Calculated properties

fluorine substituting for oxygen in amorphous indium gallium zinc oxide (In:Ga:Zn = 2:1:3), O site with Zn–O = 1.89 Å and In–O = 2.05, 2.12 Å before defect formation, EF = E_CBM, chemical potentials from ½F2 and ½O2 | DD-PBE0 (remark: a learned potential made the glass; not checked against measurements; one site in one model) | formation energy (charge +1) -1.35 eV
atomic Co adsorbed on Co/Si-terminated CoSi(100) precovered with 9.4 SiCl per nm², slab area 1.17 × 10⁻¹⁴ cm² per cell | rev-vdW-DF2 (remark: this method missed its lab check on clean surfaces) | formation energy (against Co(s)) -0.56 eV | change in adsorption energy from the clean surface (positive if weaker) -1.68 eV
one Cl atom replacing one O atom in amorphous In-Ga oxide (In:Ga atomic ratio 1:5), O site initially coordinated by four Ga (1.89, 1.93, 2.06, 2.28 Å), Fermi level at the CBM, chemical potentials from ½Cl2 and ½O2 | r²SCAN (remark: a learned potential made the glass; not checked against measurements; one site in one model; includes a lasting rearrangement of the glass; a lower form of another sort isn't counted) | formation energy (charge +1) 1.79 eV
one added water molecule (whole or as two hydroxyls) in amorphous In-Zn oxide (In:Zn = 1:2), at a site beside a void where it rests at charge 0 as two hydroxyls, with O bonded to Zn at 2.07 Å, Zn at 2.09 Å, In at 2.19 Å, and O bonded to Zn at 2.17 Å, In at 2.20 Å, Zn at 2.21 Å, Fermi level at the conduction band minimum, against water vapour | HISS (remark: a learned potential made the glass; not checked against measurements, and a related check on crystals missed; without dispersion; one site in one model) | formation energy (charge 0) -0.86 eV
CH3N(CH2)CH3 adsorbed on the Al/Ni-terminated NiAl(110) surface | rev-vdW-DF2 (remark: this method missed its lab check) | formation energy (against CH4(g), NH3(g) and H2(g)) 2.40 eV
CCH2CH2CCCH2CHC adsorbate on Ir(111) | rev-vdW-DF2 (remark: this method missed its lab check) | formation energy (against CH4(g) and H2(g)) 6.17 eV
AlF2/γ-TiAl(110) (Al-terminated) | optB88-vdW//rev-vdW-DF2 (remark: the same calculation in rev-vdW-DF2 missed its lab check) | formation energy (against Al(s), HF(g) and H2(g)) -4.18 eV
N-precovered Mo(110) (10.7 N per nm²) with adsorbed MoI2, slab area 1.12 × 10⁻¹⁴ cm² per cell | optB88-vdW//rev-vdW-DF2 (remark: the same calculation in rev-vdW-DF2 missed its lab check on clean surfaces; the surface itself rearranges; the layer has a lower arrangement that the search missed) | formation energy (against Mo(s), HI(g) and H2(g)) -3.57 eV